- hydroxylated (0001) surface of wurtzite ZnO with 5.6 bridging OH groups per nm², surface O atom (bonded to Zn, and to Mo of the adsorbate; 0.6 Å above the adsorbate-free surface's top heavy atom) beside the adsorbed product of the step O-H* + MoO2Cl2 → O-MoO2Cl* + HCl, coverage = 0.92/nm2: r2SCAN ΔSCF on r2SCAN+rVV10 geometries (remark: its lab check passed, but had no case like this; the slab has an unscreened polarization field; the product may have lower forms) screening component of the substrate-referenced oxygen 1s binding-energy shift -0.03 eV